Task: estimate the r2SCAN meta-GGA result for CdAl4As4S in R3m.
Answer: formation energy per atom -0.68 eV atom⁻¹